Compound, Symmetry, Case, Theory, Result
ScBa3SbTeS3, No. 147, (11-20) surface plane, r2SCAN+rVV10, surface energy 0.62 J/m2
IrScSb, No. 216, -, r2SCAN+rVV10, volume 20.7 Å³/atom
BiIr2RhTiHf2Sb2, No. 119, -, r²SCAN, bulk modulus 158 GPa
Cu3MoO6, Pa-3, "gap: own, wavelength: 260, period: 100, width: 30, height: 150", "Meep, on r2SCAN", wire-grid extinction ratio at 260 nm 14.3 dB; wire-grid transmittance at 260 nm 52 %
Mg2Hg, P4/nmm, (111) surface, r²SCAN, surface energy 0.59 J/m2
MoWS4, No. 51, carriers: electrons, "PBEsol, with HSE06's band energies", "weighted electron mobility 60 cm²/(V s); momentum relaxation time of electrons 13 fs; size of the Seebeck coefficient with 10¹⁸ electrons per cm³, by that model 490 μV/K; electrons' density-of-states mass on HSE06's bands 1.46 mₑ"
CsKI2, R-3m, -, r2SCAN+rVV10, formation energy -1.72 eV/atom
WLi2N2, No. 160, -, r²SCAN, volume 12.0 Å³/atom